Compound & Symmetry & System & Functional & m$_e$* [m0] \\
\hline
AgNCO & Cm & - & HSE06 & 0.93 \\
akimotoite (MgSiO$_3$) & - & uniaxial [1$\bar{1}$00] strain of -4.5% & HSE06 & 0.41 \\